Simulation summary

wurtzite ZnO [P63mc], vacancy of O, charge +1, spin 1/2, about C3v symmetry, nucleus: Zn with 4 O at 1.96 to 1.97 Å, 3.25 Å from the atom with the most spin by r²SCAN on HSE06 geometries (remark: this charge is never the stable one) → quadrupole coupling eQVzz/h of ⁶⁷Zn -1.22 MHz, net spin on the atom (in its Voronoi cell) 0.002 electrons
indium gallium zinc oxide [P2/m], O–Si defect pair (O_i–Si_Ga), Ga and Zn ordered in rows, charge 0, spin 1/2, about C1 symmetry, nucleus: Zn with 5 O at 2.00 to 2.28 Å, 2.36 Å from the atom with the most spin by HSE06 (remark: this charge is never the stable one) → quadrupole coupling eQVzz/h of ⁶⁷Zn -9.75 MHz, field-gradient asymmetry η 0.29, net spin on the atom (in its Voronoi cell) 0.011 electrons, net s spin on the atom (in its PAW sphere) -0.002 electrons, net d spin on the atom (in its PAW sphere) 0.011 electrons